{"compound": "Mn2CoNiSi2", "space_group": "P21/c", "system": "2 + 2 superlattice", "method": "r2SCAN meta-GGA", "DOS within ~0.4 eV of E_F [states/eV per atom]": 0.437, "DOS spin polarization near E_F [%]": -41.61, "maximum local spin moment [μ_B]": 3.383}
{"compound": "Sr2Li2BiSbTe6", "space_group": "Pm, no. 6", "system": "1 + 1 superlattice", "method": "PET-OMAD-S (machine-learned potential)", "bulk modulus B_0 [GPa]": 31}
{"compound": "Zr2WSi2", "space_group": "P4/mbm", "method": "MGGAC", "calculated VBM–CBM gap [eV]": 0.00}
{"compound": "Cd3Zn3Se2Te4", "space_group": "Pm, no. 6", "method": "Stillinger-Weber (force field)", "cell volume per atom [A^3/atom]": 29.0}
{"compound": "Mg2C3", "space_group": "C2/m", "method": "WC", "remark": "doubtful: it includes the strain energy of another functional's geometry", "heat of formation [eV/atom]": 0.18, "observed": "Mg2C3 (Pnnm): formation enthalpy 79.5 kJ/mol, or 0.165 eV/atom (298 K)"}
{"compound": "BaSrOTe", "space_group": "Pma2, no. 28", "system": "2 + 2 superlattice", "method": "SCAN", "calculated VBM–CBM gap [eV]": 2.25}
{"compound": "TiCuAu", "space_group": "P6/mmm, no. 191", "system": "1 + 1 superlattice", "method": "r2SCAN meta-GGA", "DOS within ~0.4 eV of E_F [states/eV per atom]": 0.693}
{"compound": "Zr2MoWSe8", "space_group": "Pm, no. 6", "system": "1 + 1 superlattice", "method": "rVV10", "calculated VBM–CBM gap [eV]": 0.00}
{"compound": "Y2CrFeIn", "space_group": "Pmma, no. 51", "system": "2 + 2 superlattice", "method": "r2SCAN meta-GGA", "ρ [g/cm3]": 6.275, "average nearest-neighbour interatomic distance [angstrom]": 2.596, "unit cell dimension a [angstrom]": 13.73, "b lattice parameter [angstrom]": 4.427, "lattice constant c [angstrom]": 6.972, "average distance between Fe and its 2 nearest neighbours [angstrom]": 2.130}
{"compound": "LaCoIn2Bi", "space_group": "P4/mmm, no. 123", "method": "r2SCAN meta-GGA", "unit cell dimension a [angstrom]": 5.006, "lattice constant c [angstrom]": 5.116, "ρ [g/cm3]": 8.244, "average nearest-neighbour interatomic distance [angstrom]": 2.721, "average distance between In and its 2 nearest neighbours [angstrom]": 2.503}
{"compound": "MnRhCoAl", "space_group": "F-43m, no. 216", "method": "DFT-LDA", "cell volume per atom [A^3/atom]": 11.9}
{"compound": "MgAl2Se4", "space_group": "I-4, no. 82", "method": "HSE06 hybrid DFT", "cell volume per atom [A^3/atom]": 25.5}
{"compound": "VCoIrSi3", "space_group": "R3m, no. 160", "system": "2 + 2 superlattice", "method": "r2SCAN meta-GGA", "cell volume per atom [A^3/atom]": 14.2}
{"compound": "Pb2Sn4S4TeSe", "space_group": "Cm, no. 8", "system": "1 + 1 superlattice", "method": "GGA-PBEsol", "cell volume per atom [A^3/atom]": 27.5}
{"compound": "Y4AlGaSn4", "space_group": "Pmmm", "system": "1 + 1 superlattice", "method": "HISS", "DOS within ~0.4 eV of E_F [states/eV per atom]": 0.361}
{"compound": "CdZn5Se6", "space_group": "R3, no. 146", "method": "GLLB-SC", "effective mass of electrons [mₑ]": 0.12}